Computed values

Q: What does vdW-DF2 give for the (100) surface of Ag8In [I4/mmm] (17.3 Å film) (remark: doubtful)?
A: The density of states N(E) averaged over approximately EF ± 0.2 eV is 0.259 states/eV per atom.